Compound, Space group, System, Method, Result
Al1 B1 Ga4 N6, P3m1, -, r²SCAN, orientationally averaged effective hole mass (harmonic average) 0.622 m_e
strontium rhenium hydride Sr3ReH7, P6_3/mmc, -, PBE, calculated minimum direct band gap 0.968 eV
ordered Ta0.5Nb0.5C, P4/mmm, +1.5% axial strain along [110] at fixed cross-section, WC, calculated band gap 0.00 eV
CsAu2Br3, Cmcm, -, PBE, E_form -0.66 eV/atom
hafnium tantalum niobium carbide HfTa2NbC4, I4/mmm, "+2.25% (110) biaxial strain, out-of-plane dimension fixed", PBEsol, mean nearest-neighbour (NN) spacing 2.265 Å; minimum distance from C to its nearest neighbors 2.265 Å; maximum first-shell bond length around carbon 2.293 Å
chromium niobium sulfide CrNbS4, Cmmm, "-2.25% (001) biaxial strain, out-of-plane dimension fixed", LDA, N(E) within ~0.2 eV of EF 0.557 states/eV per atom; spin polarization near the Fermi level 13.91 %; highest spin magnetic moment among all atomic sites 1.935 Bohr magnetons
chromium ferrite, Imma, -, r²SCAN, E_form -1.90 eV/atom
ordered Ta0.25Nb0.75P, Pmm2, -, MACE-MPA-0+D3(BJ) (machine-learned potential), atomic volume 15.1 Å³ per atom